{"formula": "Sc2VAsO8", "sg": "I-4m2", "xc": "DFT (r2SCAN)", "median ħω of optical transitions [eV]": 7.419}